Simulation summary

Calculations on FeSi2 (Fm-3m, no. 225) with r2SCAN yield a maximum spin moment within an atomic sphere of 0.93 μB.

With r²SCAN+U, we obtain for CaFeO(AsO4) (P212121) a maximum spin moment within an atomic sphere of 3.83 μB, a mean spin splitting ⟨ΔEs⟩ of the filled bands (topmost 1 eV) of 0.012 eV, a splitting between spin-up and spin-down bands averaged over the bottom 1 eV of empty states of 0.004 eV and an energy difference E_non-AM − EAM between the most stable non-altermagnetic and altermagnetic orders of 5.3 meV per magnetic atom.

Calculations on K2Mn2(P2O7)F2 (Pbcn, no. 60) with r²SCAN+U yield a maximum spin moment within an atomic sphere of 4.23 μB, a mean spin splitting ⟨ΔEs⟩ of the filled bands (topmost 1 eV) of 0.008 eV, a splitting between spin-up and spin-down bands averaged over the bottom 1 eV of empty states of 0.005 eV and an energy difference E_non-AM − EAM between the most stable non-altermagnetic and altermagnetic orders of 0.1 meV per magnetic atom.

Calculations on K3CoO2 (Pnma, no. 62) with r2SCAN yield a maximum spin moment within an atomic sphere of 1.67 μB and an energy difference E_non-AM − EAM between the most stable non-altermagnetic and altermagnetic orders of -2.7 meV per magnetic atom.

With r2SCAN, we obtain for CrCo4Al5 (P4/mmm, no. 123) a maximum spin moment within an atomic sphere of 3.22 μB.

Calculations on Li4Cu3CrO8 (R-3m, no. 166) with r²SCAN+U yield a maximum spin moment within an atomic sphere of 2.31 μB.

Calculations on KNaCe2Se4 (P2/m, no. 10) with r²SCAN+rVV10 yield a maximum spin moment within an atomic sphere of 1.02 μB.

With r2SCAN, we obtain for Fe2Rh5Ir (I4/mmm, no. 139) a maximum spin moment within an atomic sphere of 3.33 μB and an energy difference E_non-AM − EAM between the most stable non-altermagnetic and altermagnetic orders of -252 meV per magnetic atom.